| Crystal | System | Theory | Remark | Adsorption energy (negative if bound) [eV] | Change in adsorption energy from the clean surface (positive if weaker) [eV] |
|---|---|---|---|---|---|
| H2O adsorbed on Mo(110) precovered with 6.2 I per nm² | 1.12 nm² cell | rev-vdW-DF2 | this method missed its lab check on clean surfaces | -0.51 | 0.17 |